DFT results

Crystal; Space group; Theory; Result
Sc2CrRu5B2; P4/mbm; DFT-r2SCAN; "mean atoms-in-molecules (AIM) basin volume for Sc 9.5 Å3; mean atoms-in-molecules (AIM) basin volume for Cr 10.3 Å3; mean atoms-in-molecules (AIM) basin volume for Ru 16.7 Å3; mean atoms-in-molecules (AIM) basin volume for B 7.8 Å3"
Cs4AsH; C2/c; r2SCAN+rVV10; "mean atoms-in-molecules (AIM) basin volume for Cs 40.9 Å3; mean atoms-in-molecules (AIM) basin volume for As 56.6 Å3; mean atoms-in-molecules (AIM) basin volume for H 18.1 Å3"
Ba8PtAs2; C2/m; DFT-r2SCAN; "mean atoms-in-molecules (AIM) basin volume for Ba 48.3 Å3; mean atoms-in-molecules (AIM) basin volume for Pt 49.1 Å3; mean atoms-in-molecules (AIM) basin volume for As 49.7 Å3"
Pd5ZnIn2; Pbam; DFT-r2SCAN; "mean atoms-in-molecules (AIM) basin volume for Pd 17.1 Å3; mean atoms-in-molecules (AIM) basin volume for Zn 11.8 Å3; mean atoms-in-molecules (AIM) basin volume for In 14.8 Å3"
RbBeF3; P212121; DFT-r2SCAN; "mean atoms-in-molecules (AIM) basin volume for Rb 26.6 Å3; mean atoms-in-molecules (AIM) basin volume for Be 1.3 Å3; mean atoms-in-molecules (AIM) basin volume for F 16.7 Å3"
Ba3CrTi2O9; C2/m; r2SCAN+U; "mean atoms-in-molecules (AIM) basin volume for Ba 19.9 Å3; mean atoms-in-molecules (AIM) basin volume for Cr 7.0 Å3; mean atoms-in-molecules (AIM) basin volume for Ti 7.0 Å3; mean atoms-in-molecules (AIM) basin volume for O 11.9 Å3"
SrGa2Sn4; Cmmm; DFT-r2SCAN; "mean atoms-in-molecules (AIM) basin volume for Sr 20.6 Å3; mean atoms-in-molecules (AIM) basin volume for Ga 24.9 Å3; mean atoms-in-molecules (AIM) basin volume for Sn 30.5 Å3"
Cu3Ag3Zn2; Pm; DFT-r2SCAN; "mean atoms-in-molecules (AIM) basin volume for Cu 12.9 Å3; mean atoms-in-molecules (AIM) basin volume for Ag 16.6 Å3; mean atoms-in-molecules (AIM) basin volume for Zn 12.6 Å3"
Pd5Pt4Al4; I4/m; DFT-r2SCAN; "mean atoms-in-molecules (AIM) basin volume for Pd 17.4 Å3; mean atoms-in-molecules (AIM) basin volume for Pt 20.2 Å3; mean atoms-in-molecules (AIM) basin volume for Al 5.2 Å3"
C15H8O4; P-1; r2SCAN+rVV10; "mean atoms-in-molecules (AIM) basin volume for C 9.4 Å3; mean atoms-in-molecules (AIM) basin volume for H 5.6 Å3; mean atoms-in-molecules (AIM) basin volume for O 17.2 Å3"
C6H4N2O7U; P212121; r2SCAN+rVV10; "mean atoms-in-molecules (AIM) basin volume for U 14.8 Å3; mean atoms-in-molecules (AIM) basin volume for C 7.4 Å3; mean atoms-in-molecules (AIM) basin volume for O 17.0 Å3; mean atoms-in-molecules (AIM) basin volume for N 13.4 Å3; mean atoms-in-molecules (AIM) basin volume for H 3.5 Å3"
Rh2MnSi; P4/mmm; DFT-r2SCAN; "mean atoms-in-molecules (AIM) basin volume for Rh 16.5 Å3; mean atoms-in-molecules (AIM) basin volume for Mn 11.4 Å3; mean atoms-in-molecules (AIM) basin volume for Si 8.9 Å3"